Simulation summary

Ru (P6_3/mmc), brittle cleavage along a (0001) sheet of Ag solutes occupying Ru lattice sites, silver sheet concentration 3.95/nm², equivalent to 1 in every 4 primitive planar cells, neutral supercell, split at an interlayer distance of 2.13 Å / RPBE on rescaled r²SCAN geometries (remark: not checked against measurements) / rigid ΔW_sep per Ag atom (doped minus pure crystal): -1.48 eV / peak cohesive stress in unrelaxed cleavage, approximated by the stress at r2SCAN's peak-stress opening: 29.2 GPa / estimated change in peak cohesive stress (σ_max − σ_max,pure)/σ_max,pure at the r2SCAN peak-traction opening: -16.3 %